{"compound": "interstitial O in amorphous In2O3", "system": "at a site where it rests at charge 0 as a peroxide ion, with O bonded to In at 2.17 Å, In at 2.46 Å, In at 2.46 Å, and O bonded to In at 2.12 Å, In at 2.22 Å", "method": "HSE06", "remark": "a learned potential made the glass; not checked against measurements, and a related check on crystals missed; a single hole may be bound too weakly; one site in one model; includes a lasting rearrangement of the glass", "effective correlation energy U_eff [eV]": -0.89}
{"compound": "gas-phase dissociative ionization e⁻ + ZnEt(nPr) → ZnEt⁺ + nPr + 2 e⁻", "method": "B2GP-PLYP-D3(BJ)//ωB97X-D3(BJ)", "remark": "not checked against measurements", "thermodynamic threshold energy at 0 K [eV]": 9.72}
{"compound": "fluorine-passivated Si(100)-2×1 surface with one fluorine atom on each dimer atom", "system": "etch step F2(g) → F (on a further Si and a further Si) + F (on the site's neighbour Si), with the surface's Si-Si parted (the first reaction of F2 near the C-Si back bond of (*Si)2(*SiF)CF; C in place of the reacting Si atom), supercell cross-section 1.18 nm²", "method": "HSE06-D3(BJ)//r2SCAN+rVV10", "remark": "its k-points omit Γ, so the gap may be too wide", "calculated Eg of the thin slab before reaction, surface states included [eV]": 1.84, "HOMO level of the slab before the etch step (E_vac = 0) [eV]": -7.14, "lowest unoccupied level of the slab relative to the vacuum level before reaction [eV]": -5.30, "calculated band gap of the thin slab at the transition state, including surface states [eV]": 1.56, "calculated electronic gap of the thin slab model with surface-bound products, counting surface states [eV]": 1.73}
{"compound": "the intermediate in the aqueous cleavage of the Al-O bond of AlF2(H2O)-OAl(OH)2(H2O) (a cluster model of Al2O3) by F⁻", "system": "3 further explicit waters, etchant at 1 mol/L, a path on which the metal first binds the new group; at this point: with the bond whole and a new group other than water on the metal", "method": "B3LYP-D4/C-PCM", "interatomic distance r(Al-O) for the bond to the departing group [angstrom]": 1.942}